## CaYAu4Zn2 in P4/mmm
DFT (r2SCAN) results
absorptive part of the interband relative permittivity at 3 eV: 3.2
absorptive part of the interband relative permittivity at 5 eV: 6.8

## ScZrS in P4/nmm
DFT (r2SCAN) results
absorptive part of the interband relative permittivity at 3 eV: 7.3
absorptive part of the interband relative permittivity at 5 eV: 7.6